[G0W0 from r²SCAN] NNa3O4 (space group R3c, rhombohedral), start: r²SCAN: lowest direct r2SCAN+G0W0 bandgap = 7.61 eV, direct QP gap minus fundamental QP gap (G_0W_0 from r2SCAN) = 0.00 eV
[r²SCAN (Freysoldt)] Ge incorporated into Al18Ga28In2N48: depth of the (+/−) charge transition level = -0.654 eV, U (correlation energy) = 1.38 eV, optical ionisation energy = 1.03 eV